First-principles data

formula & system & method & remark & E$_b$ = [n E$_{adatom}$/slab − E$_{cluster}$/slab − (n − 1) E$_{slab}$]/n [eV] & energy per atom relative to the bulk metal [eV] & cohesive energy per atom of the adsorbed cluster, including its bonding to the surface, vs. free atoms (positive = bound) [eV] \\
\hline
a 3-atom Ru cluster on monolayer WS2 & lowest form found, unreacted with the surface & r2SCAN+rVV10 & this method missed its lab check & 0.81 & 3.34 & 3.33 \\